{"formula": "ordered Cs2S0.5Te0.25Se0.25", "sg": "C2/m", "xc": "B3PW91", "remark": "doubtful: it includes the strain energy of another functional's geometry", "energy of mixing ΔE_mix (reference states: Cs4SSe and Cs4STe, both in space group R-3m) [meV atom⁻¹]": 1.553}